{"compound": "clean (110) surface of molybdenum", "system": "C atom (bonded to H, N and C, and to Mo of the surface; one of 2 alike) of intact adsorbed imidazole, adsorbate coverage of 0.89 per nm²", "method": "r2SCAN ΔSCF on r2SCAN+rVV10 geometries", "remark": "not checked against measurements", "core-level C 1s binding-energy shift (relative to C bonded to H, C and N in gaseous imidazole, 1.37 and 1.37 Å from its heavy neighbours, after adding the adsorbate-free surface's work function) [eV]": -1.54, "initial-state part of the C 1s shift (relative to C bonded to H, C and N in gaseous imidazole, 1.37 and 1.37 Å from its heavy neighbours, after adding the adsorbate-free surface's work function) [eV]": 1.86, "final-state (screening) part of the C 1s shift (relative to C bonded to H, C and N in gaseous imidazole, 1.37 and 1.37 Å from its heavy neighbours, after adding the adsorbate-free surface's work function) [eV]": -3.40}
{"compound": "zirconia", "space_group": "P42/nmc, no. 137", "system": "tetragonal structure, in shear on (010) along [001], other stresses relaxed", "method": "r2SCAN meta-GGA", "strain energy (at 5.7% shear strain) [meV/atom]": 2.3, "strain energy (at 6.1% shear strain) [meV/atom]": 2.5, "strain energy (at 7% shear strain) [meV/atom]": 2.9}